Computed values

We ran r2SCAN meta-GGA on zinc germanium dinitride in #166 and found that its directionally averaged hole effective mass (harmonic mean) is 0.627 m_e.
We ran SevenNet-l3i5 (machine-learned potential) on ScPt2Ni in #123 and found that its isotropic shear modulus μ (Hill approximation) is 68.34 GPa, its VRH Young's modulus is 183.1 GPa, its c11 is 262.1 GPa, its c12 is 157.6 GPa, its c13 is 150.7 GPa and its c33 is 267.0 GPa.
We ran optB88-vdW on LaIn2 in #227 and found that its electronic DOS in a window of about ±0.2 eV centered on the Fermi energy is 0.657 states/eV per atom.
We ran DD-RSH-CAM on Zn2AsBr in #115 (keeping the Zn2PBr lattice) and found that its calculated band gap is 2.22 eV.
When GeBi2S2Te2 in #160 is calculated with vdW-DF3-opt1, the volume per atom is 27.7 Å³ per atom.
When Sn6SiC in #156 ((0001)-plane biaxial strain: +1.5%) is calculated with HSE06 hybrid DFT, the electronic DOS in a window of about ±0.2 eV centered on the Fermi energy is 0.180 states/eV per atom, the strain energy per atom is 4.214 meV per atom and the direction-averaged in-plane stress σip (positive for tension) is 1.562 GPa.
When Hf2TiAl in Fm-3m is calculated with HSE06 hybrid DFT, the electronic DOS in a window of about ±0.2 eV centered on the Fermi energy is 0.591 states/eV per atom, the degree of spin polarisation around EF is -52.77 % and the largest local spin magnetic moment μ_spin is 1.825 μ_B.
When InAl4As4P in #160 is calculated with GGA-PBEsol, the bulk modulus K is 71 GPa.
We ran r2SCAN+SOC on ZnPt2Si2 in #12 and found that its electronic DOS in a window of about ±0.2 eV centered on the Fermi energy is 0.258 states/eV per atom.
When B3Al3P2Sb4 in P3m1 is calculated with DFT-LDA, the electronic DOS in a window of about ±0.4 eV centered on the Fermi energy is 0.329 states/eV per atom.
When ordered Mg0.75Zn0.25O in #123 (-4.5% axial strain in the [100] direction) is calculated with HSE06+BSE, the n_BSE(589 nm) is 1.931.
We ran HISS on CsKPdI3Cl in Pm and found that its calculated band gap is 2.38 eV.
When Ti3Zn in #223 is calculated with PBEsol+SOC, the electronic DOS in a window of about ±0.2 eV centered on the Fermi energy is 1.018 states/eV per atom.
When B4N2AsP in #6 is calculated with MACE-MPA-0 (machine-learned potential), the transverse acoustic velocity vT in polycrystalline form is 4.980 km/s and the Debye temperature from elastic wave velocities is 783.8 K.
We ran r2SCAN+D3(BJ) on Li2MgCl4 in #65 and found that its directionally averaged hole effective mass (harmonic mean) is 1.358 m_e.
We ran MS1 on K2NaCuF6 in #225 and found that its net spin moment is 0.20 Bohr magnetons per atom.
When MgZn2Se3 in I-4m2 is calculated with HSE06 hybrid DFT, the calculated band gap is 2.76 eV.
We ran r2SCAN meta-GGA on HfZr2TiN4 in #187 and found that its ab-plane electron-phonon resistivity at 300 K is 36.96 μΩ cm, its c-axis electron-phonon resistivity at 300 K is 12.16 μΩ cm, its electron-phonon interaction constant lambda is 0.426 and its electronic MFP λe (T = 300 K) is 7.137 nm.
We ran r2SCANh on TeP2O6F2 in #147 ((0001)-plane biaxial strain: -1%) and found that its calculated band gap is 5.12 eV.
We ran GGA-PBEsol on Ta8Cu in #139 and found that its min. optical phonon freq. at Γ (imag. as negative) is 83.33 1/cm.
We ran HSE06 hybrid DFT on Ru2Pt3 in #166 and found that its volume per atom is 14.4 Å³ per atom.
We ran r2SCAN meta-GGA on Ag2HgSnS4 in #121 and found that its calculated band gap is 0.30 eV. In experiments on Ag2HgSnS4 (wurtzite-stannite, Pmn21), the band gap is 1.32 eV.
When RbSrMg4 in #216 is calculated with DFT-LDA, the volume per atom is 31.0 Å³ per atom.
When TaZrWMo in #216 is calculated with GGA-PBEsol, the enthalpy of formation is 0.01 eV atom⁻¹.